Cu substituting for Si at the coincidence interface of tetragonal MoSi2(110) with Ti-terminated TiN(111), one solute per 0.71 nm² of interface, lattice-matched at 4:9 surface cells with a 0.1° twist, mismatch strain of 0.9% and 0.6% taken up by TiN | PBEsol (remark: not checked against measurements; an idealized interface, with no sites tried inside the TiN) | impurity segregation energy at the most favourable site with respect to a substitutional lattice site in bulk MoSi2 (negative = exothermic) -0.57 eV
low-density a-InGaZnO4 (ρ = 5.53 g/cm³), O atom (bonded to 1 In, 1 Ga and 1 Zn; 2.74 Å from the defect) at an O vacancy holding two H (charge +2; as one H on metal and a hydroxyl; the missing O was bonded to 1 Ga and 2 Zn; nearest metals Ga at 2.1 Å, Zn at 2.2 Å, Zn at 2.5 Å, Zn at 3.3 Å and Ga at 3.9 Å) | r2SCAN (remark: such values missed their lab check; a learned potential made the glass) | ¹⁷O quadrupole coupling C_Q (eQV_zz/h) 5.57 MHz | electric-field-gradient (EFG) asymmetry η 0.60
the gas-phase dissociative ionization e⁻ + CHBr → CBr + H⁺ + 2 e⁻ | r²SCAN-D4//ωB97X-D3(BJ) (remark: a ground state's spin is unsure) | thermodynamic energy threshold E_thr at 0 K 17.02 eV
C2H6(a) → 2 CH3(a) over the Co/Si-terminated CoSi(100) facet | harmonic transition-state theory on optB88-vdW//rev-vdW-DF2 (remark: the same calculation in rev-vdW-DF2 missed its lab check on barriers) | base-10 logarithm of the forward reaction rate constant in s⁻¹ at 200 °C -11.0 | base-10 logarithm of the forward reaction rate constant in s⁻¹ at 300 °C -6.9 | base-10 logarithm of the forward reaction rate constant in s⁻¹ at 400 °C -4.0 | log10 of the reverse rate constant in s⁻¹ at 300 °C, per site at unit coverages -5.9 | log10 of the reactive sticking coefficient at 300 °C -18.3
InH(NH2)⁺ + NH2 + 2e⁻ channel in electron ionization of gas-phase InH(NH2)2 | PBE0-D3(BJ)//ωB97X-D3(BJ) (remark: not checked against measurements; a structure keeps a stray imaginary mode) | thermodynamic energy threshold E_thr at 0 K 9.67 eV
BF3 adsorbed on α-cristobalite SiO2(101) with 2.4 OSiMe3 and 2.4 OH per nm², coverage 0.61 per nm², intact | RPBE-D3//r²SCAN+rVV10 (remark: not checked against measurements; distant slab atoms move, so it may depend on the cell's size; one of several forms of this termination) | E_ads (negative for stable adsorption) -0.26 eV
amorphous indium gallium zinc oxide with an atomic ratio of In:Ga:Zn = 2:1:2, O atom (bonded to 1 In and 2 Ga; to 2 In and 2 Ga without the defect; 2.99 Å from the defect) at an O vacancy holding two H (charge +2; as one H on metal and a hydroxyl; the missing O was bonded to 1 In, 1 Ga and 2 Zn; nearest metals Zn at 1.8 Å, Zn at 2.0 Å, Ga at 2.2 Å, In at 2.9 Å and Zn at 3.3 Å) | r2SCAN (remark: not checked against measurements; a learned potential made the glass; without the cell's charged background, about 0.2 eV higher per unit of positive charge; with the core hole its sign may differ) | O 1s binding energy shift in the initial-state approximation, relative to the O mean in the pristine film -0.05 eV | O 1s BE shift (initial state only, same atom, defective minus pristine) 0.04 eV
the aqueous cleavage of the Si-O bond of SiF3-OH by acid hydrolysis with H3O⁺, 3 further explicit waters, etchant at 1 mol/L, associative path | PBE0-D3(BJ)/SMD//B3LYP-D4 (remark: this method missed its lab check; probably too high, as the hydronium must stay beside the bond) | G_rel of the reactant complex (RC) at 25 °C, with the infinitely separated reactants set to zero 25.9 kJ mol⁻¹ | relative Gibbs energy of TS1 (Si-O formation, 25 °C, separated reactants taken as zero) 54.8 kJ mol⁻¹ | relative Gibbs energy of intermediate 1 (adduct, 25 °C, separated reactants = 0) 48.2 kJ mol⁻¹ | relative Gibbs energy of TS2 (2 H transfers, 25 °C, separated reactants = 0) 66.3 kJ mol⁻¹ | ΔG of the second intermediate vs. separated reactants (adduct, 25 °C) 47.6 kJ mol⁻¹ | relative Gibbs energy of TS3 (Si-O scission, 25 °C, separated reactants = 0) 55.8 kJ mol⁻¹
Zn and Ti co-doped wurtzite GaN (8.33% and 8.33% of cation sites, respectively), film orientation (0001), +2% biaxial strain, single quasi-random Ga40Zn4Ti4N48 supercell, mono-domain | r²SCAN+rVV10 (remark: not checked against measurements) | stress-form piezoelectric constant (e33) 1.24 C/m² | stress-form piezoelectric constant (e31) -0.22 C/m² | stress-form piezoelectric constant (e15) -0.15 C/m² | effective piezoelectric stress coefficient e31,f of a clamped film -0.60 C/m²
hcp rhenium in P6_3/mmc, No. 194 | RPBE (remark: the lattice has imaginary phonons at 295 K in one or more functionals) | length of lattice vector a 2.7851 Å | c 4.5003 Å [expt.: a = 2.76, c = 4.46 Å (hcp, 298 K)]
Ag/W(110), single adatom at a close-packed step | r²SCAN+rVV10 (remark: the slab's magnetism may be an artefact) | total-energy difference, adatom at the base of the step minus adatom on the terrace -0.381 eV
single layer of SnS-type GeSe, at +1% biaxial strain, in a form with the cell's two metals shifted opposite ways, on the polar form's lattice | r2SCAN (remark: not checked against measurements) | relative energy E_rel with the polar configuration as reference 226.62 meV per 4-atom cell
surface-bound AlClF2 on aluminum-terminated Al3Ti(110) | r²SCAN+rVV10//rev-vdW-DF2 (remark: the same calculation in rev-vdW-DF2 missed its lab check on binding energies) | harmonic free energy of adsorption at 10 Pa and 200 °C -1.11 eV | harmonic free energy of adsorption at 10 Pa and 300 °C -0.85 eV | harmonic free energy of adsorption at 10 Pa and 400 °C -0.59 eV
diamond cubic Si in Fd-3m, Zn on Si's site next to interstitial Li, net spin 1 μB at charge 0 and 0 μB at charge -1 | HISS (remark: such values missed their lab check) | Franck–Condon energy E_FC in final charge state 0, from the ground-state geometry of initial charge state -1 0.15 eV | Huang-Rhys parameter for charge state 0, from the relaxed geometry of charge state -1 6.3 | effective harmonic phonon energy of the q = 0 potential energy curve in the 0/-1 configuration coordinate diagram 23 meV | Franck–Condon energy E_FC in final charge state -1, from the ground-state geometry of initial charge state 0 0.21 eV | Huang-Rhys parameter for charge state -1, from the relaxed geometry of charge state 0 7.1 | effective harmonic phonon energy of the q = -1 potential energy curve in the 0/-1 configuration coordinate diagram 30 meV
amorphous In-Ga-Zn oxide (In:Ga:Zn = 10:1:1), In atom (bonded to 5 O; 3.70 Å from the defect) at interstitial H (charge -1; as a hydroxyl; nearest metals Ga at 2.4 Å, In at 2.8 Å, In at 3.0 Å, In at 3.1 Å and In at 3.1 Å) | LAK on r²SCAN geometries (remark: such values missed their lab check, which had only other elements; a learned potential made the glass; metals trap two of the electrons, and in HSE06 such forms are almost never as stable as charge +1; includes a lasting rearrangement of the glass) | quadrupole coupling constant C_Q of ¹¹⁵In -158 MHz
Al(CH3)Cl* → AlCl* + CH3* on Al-terminated θ-CuAl2(001) | harmonic transition-state theory on rev-vdW-DF2 (remark: this method missed its lab check on barriers) | base-10 logarithm of the forward reaction rate constant in s⁻¹ at 200 °C 6.2 | base-10 logarithm of the forward reaction rate constant in s⁻¹ at 300 °C 7.4 | base-10 logarithm of the forward reaction rate constant in s⁻¹ at 400 °C 8.2 | log10 of the reverse rate constant in s⁻¹ at 300 °C, per site at unit coverages 9.9